First-principles data

## RhSi on Si(001), with segregated F
r²SCAN with HSE06 band edges results
remark: this method failed its lab check
E_c − E_F at the interface: 0.68 eV
E_F − E_v at the interface: 0.44 eV

## W2B (211) (I4/mcm)/GaTe (20-1) (C2/m)
r²SCAN+rVV10 with HSE06 band edges results
remark: this method failed a lab check: a barrier's change between two metals on one substrate
E_c − E_F at the interface: 1.36 eV
E_F − E_v at the interface: 0.29 eV

## ZrAl3–GaAs (100) interface
r²SCAN with HSE06 band edges results
remark: this method failed its lab check
E_c − E_F at the interface: 0.69 eV
E_F − E_v at the interface: 0.53 eV

## TaN–AlGaN2 (0001) interface
r²SCAN with HSE06 band edges results
remark: this method failed its lab check
E_c − E_F at the interface: 1.45 eV
E_F − E_v at the interface: 2.74 eV